DFT results

Crystal & System & Theory & Remark & Result \\
\hline
wurtzite GaN with 25% Gd on the cation sublattice & fully relaxed, single Ga₃₆Gd₁₂N₄₈ SQS & DFT (LDA) & the same calculation in HSE06 missed its lab check; 4f levels left out & theoretical band gap (counting any defect levels) 1.86 eV \\
5-layer stack of WSe2 in AbA BcB CaC AcA BaB stacking & stacking written from the bottom layer up, anion sites capitalized & DFT (LDA) & not checked against measurements & theoretical band gap 0.96 eV \\
SrTiO₃–BaZrO₃ perovskite superlattice with (001) orientation & 3/1 cation-layer stacking, stress-free Pc structure & DD-PBE0 on r2SCAN+rVV10 geometries & not checked against measurements & theoretical band gap 3.96 eV \\
anatase TiO2 with 2 Ga for Ti and 1 W for Ti in 8 formula units & lowest arrangement found, stress-free, space group Cm & DD-PBE0 on r2SCAN+rVV10 geometries & not checked against measurements & theoretical band gap 3.80 eV \\
Be-doped m-Hf₀.₅Zr₀.₅O₂ (P21/c), 3.12 cat% Be, with 1.56% compensating O vacancies & coherent with the (111) plane of the polar phase at +2% biaxial strain, in its own most stable orientation, one SQS supercell (Zr₁₆Hf₁₅BeO₆₃) & HSE06 on r2SCAN+rVV10 geometries & not checked against measurements & theoretical band gap (counting any defect levels) 5.22 eV \\
Ti/C co-substituted wurtzite AlN (4.17% of cation sites Ti, 4.17% of anion sites C) & stress-free, single Al₄₆Ti₂C₂N₄₆ special quasirandom structure, lowest-barrier path found without constraints for polarization reversal in 48 formula units & HSE06 on r2SCAN+rVV10 geometries & - & theoretical band gap (at the transition state) 4.68 eV \\
polar orthorhombic (Pca21) ZrO2 with Al on 6.25% of the cation sites and compensating vacancies on 1.56% of the O sites & clamped to the polar phase's (001) plane at -3% biaxial strain, in its own lowest orientation, one quasi-random Zr30Al2O63 cell & r2SCAN+rVV10 & not checked against measurements & theoretical band gap (counting any defect levels) 4.03 eV \\
tetragonal (P42/nmc) HfO2 with Al on 6.25% of the cation sites and compensating vacancies on 1.56% of the O sites & clamped to the polar phase's (001) plane at 0% biaxial strain, in its own lowest orientation, one quasi-random Hf30Al2O63 cell & HSE06 on r2SCAN+rVV10 geometries & not checked against measurements; the tetragonal cell is distorted, and is tetragonal only on average & theoretical band gap (counting any defect levels) 5.88 eV \\
polar Pca2₁ phase of Hf₀.₅Zr₀.₅O₂ with 3.12 cat.% Mg and compensating vacancies on 1.56% of O sites & film orientation (111), +3% biaxial strain, Zr₁₆Hf₁₅MgO₆₃ simulation cell, one quasi-random structure & HSE06 on r2SCAN+rVV10 geometries & not checked against measurements & theoretical band gap (counting any defect levels) 5.27 eV \\
antipolar orthorhombic (Pbca) HfO₂ co-doped with 3.12 cat.% La and 3.12 cat.% Nb & fully relaxed, single Hf₃₀LaNbO₆₄ SQS & DFT-r2SCAN & not checked against measurements & theoretical band gap (counting any defect levels) 3.51 eV \\
tetragonal (P42/nmc) Hf0.5Zr0.5O2 with Nb on 6.25% of the cation sites and N on 3.12% of the anion sites & stress-free, one quasi-random Hf15Zr15Nb2O62N2 cell & DFT-HSE06 & not checked against measurements & theoretical band gap (counting any defect levels) 4.93 eV \\
wurtzite Al₀.₇₅Sc₀.₂₅N with 16.7% Gd on the cation sublattice & zero stress, single Al₂₈Sc₁₂Gd₈N₄₈ SQS, homogeneous polarization switching via the nonpolar h-BN-like phase & HSE06 on r2SCAN+rVV10 geometries & 4f levels left out & theoretical band gap (at the transition state) 2.30 eV \\